PBE (216 sites) gives NV⁻ in diamond with side Ge+Ge+Ge at (−2, +2, +2)% strain a zero-field splitting parameter D of 2802 MHz and a dipolar hf parameter b (¹³C, C1) of 22.9 MHz. r²SCAN, against HSE06's band edges gives P on S's site in InAlS3 in C2/m an acceptor level above the VBM of 0.64 eV and a trap depth of the deepest defect level, relative to the nearest band edge of 0.64 eV. r²SCAN+rVV10 predicts that the BiRh3Sc2 (001) surface in P4/mmm has an electron work function of 4.08 eV. DFT-r2SCAN predicts that SnInF3 in P4/nmm has a CBM effective mass of 0.64 m_e. r²SCAN+rVV10 gives Ru3ThB2 in P6/mmm a calculated bandgap energy of 0.00 eV. When it is measured, the band gap is 0 eV (hP6 (CaCu5 type), a metal, no gap). DFT-r2SCAN predicts that the DyCa2Si3 (010) surface in Cmcm has an electron work function of 1.90 eV. DFT-r2SCAN gives AlInF6 in R-3 a calculated bandgap energy of 6.28 eV. r²SCAN+rVV10 predicts that Au3Ag4Pd2 in Cm has a total magnetic moment per atom of 0.00 μB per atom. DFT-r2SCAN predicts that the Al4PtCaSi2 (001) surface in P4/mmm has an electron work function of 3.08 eV. r²SCAN+rVV10 gives NaSnF3 (sodium trifluorostannate) in R-3 an average volume per atom of 18.0 Å³ per atom. DFT-r2SCAN predicts that Sn3Ti2 in Cmce has a total magnetic moment per atom of 0.00 μB per atom. r²SCAN+rVV10 gives HfCl2F2 in I4/mmm (remark: or more) a heaviest principal electron mass of 50 m_e. DFT-r2SCAN predicts that ZrGeTe in I4/mmm has a heat of formation of -0.88 eV atom⁻¹. DFT-r2SCAN gives PtZnLa2O6 in R-3 a ρ_calc of 8.41 g/cc, an E_compound − E_competing phases of 12 meV atom⁻¹ and a cohesion energy of 5.65 eV atom⁻¹. LDA gives ⅔ As + ⅓ P on Ge(111) at −0.5% strain (remark: counted from the hydrogen-terminated face) a surface stress change of 2.86 N/m. r²SCAN+rVV10 predicts that Hg5P2Cl4 in P21 has a ρ_calc of 6.56 g/cc and a cohesion energy of 1.99 eV atom⁻¹.